Simulation summary

InS, 2D sheet, bilayer, one layer rotated by 180°, S directly above In; PBE+D3(BJ); lattice parameter a 3.863 Å; average nearest-neighbor distance 2.529 Å; z_max − z_min of the atomic positions 13.28 Å; vertical separation of the two layer centers 8.106 Å
orthorhombic Nb3AsP2 (space group #44); PBE; lattice parameter a 3.399 Å; lattice parameter b 10.12 Å; unit cell dimension c 11.54 Å; density 6.955 g/cm^3; average nearest-neighbor distance 2.548 Å; mean separation ⟨d⟩ between niobium and its 6 closest neighbors 2.575 Å
Sb2SSeTe, 2D sheet, bilayer, one layer rotated by 180°, Te directly above Sb; PBE+D3(BJ); lattice parameter a 4.041 Å; average nearest-neighbor distance 2.855 Å; z_max − z_min of the atomic positions 16.54 Å; vertical separation of the two layer centers 9.669 Å
Bi3N4, sheet, two layers, parallel, N over a deeper N; PBE+D3(BJ); lattice parameter a 3.514 Å; average nearest-neighbor distance 2.314 Å; z_max − z_min of the atomic positions 18.55 Å; vertical separation of the two layer centers 10.46 Å
NiClBr, sheet, two layers, turned 180°, Cl over Ni; PBE+D3(BJ); lattice parameter a 3.550 Å; average nearest-neighbor distance 2.445 Å; z_max − z_min of the atomic positions 8.628 Å; vertical separation of the two layer centers 5.900 Å
GeSb2S4, 2D sheet; rev-vdW-DF2; lattice parameter a 3.843 Å; average nearest-neighbor distance 2.657 Å; z_max − z_min of the atomic positions 10.06 Å
InGaS2, 2D sheet, bilayer, one layer rotated by 180°, S directly above Ga; PBE+D3(BJ); lattice parameter a 3.732 Å; average nearest-neighbor distance 2.446 Å; z_max − z_min of the atomic positions 12.83 Å; vertical separation of the two layer centers 7.893 Å
InGaSe2, 2D sheet, two monolayers in the same orientation, selenium above selenium; PBE+D3(BJ); lattice parameter a 3.888 Å; average nearest-neighbor distance 2.571 Å; z_max − z_min of the atomic positions 13.98 Å; vertical separation of the two layer centers 8.854 Å
InTe, 2D sheet; r²SCAN+D3(BJ); lattice parameter a 4.312 Å; average nearest-neighbor distance 2.814 Å; z_max − z_min of the atomic positions 5.542 Å
BiSbTe3, 2D sheet, parallel-stacked bilayer with Te directly above non-interfacial Te; PBE+D3(BJ); lattice parameter a 4.308 Å; average nearest-neighbor distance 3.057 Å; z_max − z_min of the atomic positions 17.51 Å; vertical separation of the two layer centers 10.05 Å
B2CTe, 2D sheet, bilayer, 180° twist, B on top of B; rev-vdW-DF2; lattice parameter a 3.070 Å; average nearest-neighbor distance 1.801 Å; z_max − z_min of the atomic positions 9.436 Å; vertical separation of the two layer centers 6.321 Å
hexagonal MnSb (space group #194); PBEsol; lattice parameter a 3.990 Å; unit cell dimension c 5.451 Å; density 7.809 g/cm^3; average nearest-neighbor distance 2.676 Å; mean separation ⟨d⟩ between antimony and its 6 closest neighbors 2.676 Å; vs lab value: a = 4.13, c = 5.78 Å, density 6.86 g/cm³ (NiAs type)
tetragonal Ba2Bi (space group #139); r2SCAN; lattice parameter a 5.314 Å; unit cell dimension c 19.26 Å; density 5.905 g/cm^3; average nearest-neighbor distance 3.626 Å; mean separation ⟨d⟩ between bismuth and its 9 closest neighbors 3.761 Å
SiTe2, 2D sheet; PBE+D3(BJ); lattice parameter a 3.748 Å; average nearest-neighbor distance 2.709 Å; z_max − z_min of the atomic positions 3.258 Å
GeSe, 2D sheet, bilayer, 180° twist, Ge on top of Ge; rev-vdW-DF2; lattice parameter a 3.661 Å; average nearest-neighbor distance 2.555 Å; z_max − z_min of the atomic positions 5.905 Å; vertical separation of the two layer centers 4.470 Å